Formula, Case, Functional, Remark, Result
amorphous GaZnO_x (Ga/Zn = 1/1), "O atom (neighbours Ga at 1.81 Å (which has 4 O), Ga at 1.85 Å (4 O), Zn at 1.98 Å (5 O)), defect-free, quenched sample 1, 1 eV broadening, energy scale calibrated to ZnO's measured peak", LAK with a full core hole on r2SCAN geometries, not checked against measurements; a learned potential made the glass, "σ_peak (O K-edge absorption, 1st of 2 peaks) 1.01 Mb; O K-edge XAS intensity at the top of peak 2 of 2 (as a cross section) 0.67 Mb"
amorphous In-Ga-Zn oxide (In:Ga:Zn = 1:4:1), "O atom (of a hydroxyl; neighbours Ga at 2.08 Å (which has 5 O), In at 2.18 Å (5 O), In at 2.38 Å (6 O); H at 0.989 Å; 0.99 Å from the defect) at interstitial H (charge +1; as a hydroxyl; nearest metals Ga at 2.4 Å, Zn at 2.5 Å, In at 2.6 Å, In at 2.8 Å and Zn at 3.4 Å), 1 eV broadening, energy scale calibrated to ZnO's measured peak", r2SCAN with a full core hole, not checked against measurements; a learned potential made the glass, "σ_peak (O K-edge absorption, 1st of 3 peaks) 1.31 Mb; O K-edge XAS intensity at the top of peak 2 of 3 (as a cross section) 1.09 Mb; photoabsorption cross-section σ at the 3rd of 3 O K-edge peaks 1.05 Mb"
amorphous InZnO_x (In/Zn = 1/5), "O atom (neighbours Zn at 1.88 Å (which has 4 O), Zn at 1.94 Å (4 O), Zn at 2.02 Å (4 O), In at 2.15 Å (6 O)), defect-free, quenched sample 4, 1 eV broadening, energy scale calibrated to ZnO's measured peak", r2SCAN with a full core hole, not checked against measurements; a learned potential made the glass, "σ_peak (O K-edge absorption, 1st of 2 peaks) 0.91 Mb; O K-edge XAS intensity at the top of peak 2 of 2 (as a cross section) 1.21 Mb"
amorphous GaZnO_x (Ga/Zn = 1/2), "O atom (of a hydroxyl; neighbours Ga at 1.87 Å (which has 4 O), Zn at 2.08 Å (4 O), Zn at 2.20 Å (4 O); H at 0.974 Å; 0.97 Å from the defect) at interstitial H (charge +1; as a hydroxyl; nearest metals Zn at 2.5 Å, Ga at 2.5 Å, Zn at 2.6 Å, Zn at 2.9 Å and Zn at 3.1 Å), 1 eV broadening, energy scale calibrated to ZnO's measured peak", r2SCAN with half a core hole, not checked against measurements; a learned potential made the glass, O K-edge XANES peak cross-section (only peak) 1.53 Mb
a-InGaZnO (In:Ga:Zn = 3:1:1), "O atom (of a hydroxyl; neighbours In at 2.18 Å (which has 6 O), In at 2.21 Å (6 O), In at 2.44 Å (6 O); H at 0.994 Å; 0.99 Å from the defect) at interstitial H (charge +1; as a hydroxyl; nearest metals Zn at 2.2 Å, In at 2.4 Å, In at 2.6 Å, Ga at 2.6 Å and In at 2.9 Å), 1 eV broadening, energy scale calibrated to ZnO's measured peak", LAK with a full core hole on r2SCAN geometries, not checked against measurements; a learned potential made the glass, "σ_peak (O K-edge absorption, 1st of 3 peaks) 0.86 Mb; O K-edge XAS intensity at the top of peak 2 of 3 (as a cross section) 1.21 Mb; photoabsorption cross-section σ at the 3rd of 3 O K-edge peaks 0.41 Mb"
amorphous In-Ga oxide (In:Ga = 1:2), "O atom (neighbours Ga at 1.82 Å (which has 4 O), Ga at 1.94 Å (5 O), Ga at 1.96 Å (5 O); 2.17 Å from the defect) at an O vacancy (charge +2; the missing O was bonded to 2 In and 1 Ga; nearest metals Ga at 2.1 Å, In at 2.2 Å, In at 2.4 Å, Ga at 2.9 Å and Ga at 3.4 Å), 1 eV broadening, energy scale calibrated to ZnO's measured peak", LAK with a full core hole on r2SCAN geometries, not checked against measurements; a learned potential made the glass, "σ_peak (O K-edge absorption, 1st of 3 peaks) 1.31 Mb; O K-edge XAS intensity at the top of peak 2 of 3 (as a cross section) 0.55 Mb; photoabsorption cross-section σ at the 3rd of 3 O K-edge peaks 0.42 Mb"
In2O3 (amorphous), "O atom (neighbours In at 2.07 Å (which has 5 O), In at 2.08 Å (5 O), In at 2.11 Å (4 O)), defect-free, quenched sample 7, 1 eV broadening, energy scale calibrated to ZnO's measured peak", LAK with a full core hole on r2SCAN geometries, not checked against measurements; a learned potential made the glass, "σ_peak (O K-edge absorption, 1st of 4 peaks) 1.08 Mb; O K-edge XAS intensity at the top of peak 2 of 4 (as a cross section) 0.67 Mb; photoabsorption cross-section σ at the 3rd of 4 O K-edge peaks 0.49 Mb; absolute height of the 4th of 4 oxygen K-edge XAS peaks 0.51 Mb"
amorphous In-Ga-Zn oxide (In:Ga:Zn = 10:1:1), "O atom (neighbours In at 2.05 Å (which has 5 O), In at 2.11 Å (5 O), In at 2.12 Å (6 O)), defect-free, quenched sample 7, 1 eV broadening, energy scale calibrated to ZnO's measured peak", r2SCAN with half a core hole, not checked against measurements; a learned potential made the glass, "σ_peak (O K-edge absorption, 1st of 3 peaks) 0.99 Mb; O K-edge XAS intensity at the top of peak 2 of 3 (as a cross section) 0.87 Mb; photoabsorption cross-section σ at the 3rd of 3 O K-edge peaks 0.53 Mb"